[r²SCAN] TaTiInO₆ (P4₂nm, No. 102): integrated molar absorption coefficient of the strongest IR line = 4586 km/mol per formula unit, summed intensity of all IR-active modes per unit volume = 147.39 km/mol per Å³, fraction of the total IR intensity in the strongest line = 30 %, highest Γ-point phonon frequency without LO–TO splitting = 836 cm⁻¹